Within r²SCAN, Ga_Si near the interface of the SiO2-capped polar faces of GaN (3.5 Å into the amorphous SiO2 from interface 1, the Ga face, (0001), of GaN against SiO2, at a site bonded to 4 O, Fermi level at the VBM of GaN, against α-Ga and Si) (remark: one site in one model; not checked against measurements) is found to have an E_f (q = 0) of 5.73 eV and an E_f (q = -1) of 5.87 eV.